DFT results

| compound | space group | case | method | specific surface energy [J m⁻²] |
|---|---|---|---|---|
| La₃Pt₂In₃ | #189 | (101̄0) facet, 20.2 Å thick film | PET-OMat-S (machine-learned potential) | 0.95 |